Computed values

compound & symmetry & case & theory & remark & result & experimental value \\
\hline
monoclinic Ca$_{2}$LaInSe$_{3}$S & No. 6 & - & GGA-PBEsol & - & computed bandgap 0.00 eV & - \\
MnAl12 & Im-3 & Co substituting for Mn, 1 in 4 & vdW-DF2 & - & DOS within ~0.4 eV of E$_{F}$ 0.338 states/eV per atom & - \\
HgZn3SSe3 & P1 & neutral Se interstitial, 32-atom cell, from the pure elements & SevenNet-l3i5 (machine-learned potential) & - & E$_{f}$ 1.58 eV & - \\
trigonal Li$_{2}$TiN$_{2}$(11$\bar{2}$0) surface & No. 164 & film thickness 7.6 Å & r²SCAN & - & computed smallest direct gap 1.226 eV & - \\
monoclinic AgSnSiSe$_{4}$ & No. 5 & - & LDA & - & DOS within ~0.4 eV of E$_{F}$ 0.350 states/eV per atom & - \\
tetragonal PtAg$_{3}$Zn$_{4}$(110) surface & No. 123 & film thickness 4.1 Å & r²SCAN & - & nearest-neighbor distance averaged over all atoms 2.637 angstrom; vertical distance between the film's topmost and bottommost nuclei 2.474 angstrom; shortest nearest-neighbor distance 2.545 angstrom & - \\
trigonal HfNb$_{3}$Mo$_{2}$N$_{6}$ & No. 156 & O-for-N substitution (site 5 of 6), with 16.7% oxygen & r²SCAN & doubtful: the result may have an error that comes from the set-up or the analysis & ⟨d$_{NN}$⟩ (dopant site, 6-fold coordination) 2.449 angstrom & - \\
tetragonal Be$_{2}$Nb$_{3}$ & No. 127 & vanadium-for-Nb substitution (12-fold site), substituted fraction x = 1/18 & HSE & - & DOS within ~0.4 eV of E$_{F}$ 0.767 states/eV per atom & - \\
tetragonal Ti$_{8}$In & No. 139 & - & vdW-DF-C09 & doubtful: it includes the strain energy of another functional's geometry & ΔH$_{f}$ -0.05 eV atom⁻¹ & - \\
Ag2Al3 & R-3m & (0001) surface, 10.8 Å film & r²SCAN & - & work function 4.38 eV & - \\
monoclinic Sc$_{2}$BiSe & No. 12 & - & HSE & - & Debye temperature derived from elastic moduli 301.1 K & - \\
cubic francium astatide (FrAt) & No. 221 & (110) surface plane, film thickness 16.5 Å & HSE & - & surface energy per unit area 0.10 J/m² & - \\
orthorhombic TiRu$_{6}$Al$_{5}$(010) surface & No. 65 & film thickness 6.3 Å & r2SCAN+SOC & doubtful: it includes the strain energy of another functional's geometry & surface energy per unit area 2.41 J/m² & - \\
cubic VIrAl$_{2}$ & No. 225 & - & GGA-PBEsol & - & DOS within ~0.2 eV of E$_{F}$ 0.557 states/eV per atom; mean magnitude of the group velocity on the Fermi surface 4.313 10⁵ m/s; spin polarisation in the vicinity of the Fermi level 63.63 %; Voigt–Reuss–Hill shear modulus 98.03 GPa; aggregate Young's modulus Y (VRH) 250.2 GPa; second-order elastic constant C$_{11}$ 262.9 GPa & - \\
orthorhombic molybdic anhydride & - & Gd-for-Mo substitution, with 25% gadolinium & r2SCAN+rVV10 & - & computed max. energy gap near E$_{F}$ 1.104 eV; computed gap between the highest occupied and lowest unoccupied levels 1.104 eV & undoped MoO3 (Pnma): band gap 2.9 eV \\
tetragonal NpAsS(100) surface & No. 129 & film thickness 7.6 Å & r²SCAN & doubtful & DOS within ~0.2 eV of E$_{F}$ 0.654 states/eV per atom & - \\
orthorhombic YPt$_{2}$Si(100) surface & No. 62 & film thickness 3.6 Å & HSE & doubtful: it includes the strain energy of another functional's geometry & surface energy per unit area 1.74 J/m² & - \\
tetragonal TaPt(101) surface & No. 123 & film thickness 18.4 Å & LDA & doubtful: it includes the strain energy of another functional's geometry & surface energy per unit area 2.62 J/m² & - \\
Mg2ZrRh & F-43m & In substituting for Mg (next to 4 Mg and 4 Zr), 1 in 16 & HSE & - & energy of substitution -0.73 eV & - \\
trigonal In$_{2}$Ga$_{4}$As$_{3}$Sb$_{3}$ & No. 157 & - & r²SCAN & - & average volume per atom 27.6 Å³/atom & - \\
orthorhombic Fe$_{5}$Pt$_{2}$PdNi$_{2}$(110) surface & No. 47 & film thickness 8.5 Å & r²SCAN & doubtful: it includes the strain energy of another functional's geometry & surface energy per unit area 1.93 J/m² & - \\
cubic CaLaPt$_{4}$ & No. 216 & neutral Ca vacancy defect, 24 atoms per supercell & GGA-PBEsol & - & DOS within ~0.4 eV of E$_{F}$ 0.598 states/eV per atom & - \\
trigonal AuCu$_{2}$Sn$_{3}$(10$\bar{1}$0) surface & No. 164 & film thickness 7.3 Å & HSE & - & DOS within ~0.2 eV of E$_{F}$ 0.431 states/eV per atom & - \\
trigonal CaLa$_{2}$Te$_{3}$(10$\bar{1}$0) surface & No. 164 & film thickness 3.9 Å & r2SCAN+SOC & - & DOS within ~0.2 eV of E$_{F}$ 1.112 states/eV per atom & - \\
cubic HfZrCr$_{4}$ & No. 216 & Sc-for-Hf substitution, substituted fraction x = 1/4 & MS2 & - & DOS within ~0.4 eV of E$_{F}$ 0.878 states/eV per atom & - \\
Al2B6N5P3 & P3m1 & - & PET-OMat-S (machine-learned potential) & - & Voigt–Reuss–Hill shear modulus 132.8 GPa; aggregate Young's modulus Y (VRH) 326.2 GPa; second-order elastic constant C$_{11}$ 360.0 GPa; second-order elastic constant C$_{12}$ 134.8 GPa; second-order elastic constant C$_{13}$ 61.17 GPa; second-order elastic constant C$_{33}$ 583.5 GPa & - \\
monoclinic MgGaAlO$_{4}$ & No. 8 & Zn-for-Al substitution (6-fold site), substituted fraction x = 1/8 & PBEsol+U & - & net μ$_{spin}$ per cell 1.001 μ_B; largest atomic spin magnetic moment 0.213 μ_B & - \\
orthorhombic MgTa$_{2}$Se$_{3}$S & No. 31 & - & r²SCAN & - & bulk elastic modulus 85 GPa & - \\
SnRuLi2O6 & No. 34 & (100)-oriented surface, 7.4 Å film & HSE & - & net spin moment 0.13 μB/atom & - \\
monoclinic La$_{8}$AuZn$_{2}$(110) surface & No. 12 & film thickness 10.0 Å & mBEEF & doubtful: it includes the strain energy of another functional's geometry & surface energy per unit area 0.80 J/m² & - \\
Cs2AuCuSe2 & C2/m & (010) surface, 8.1 Å film & HSE & - & computed smallest direct gap 1.160 eV & - \\
MgPtO3 & R3c & - & GGA-PBEsol & - & bulk elastic modulus 199 GPa & - \\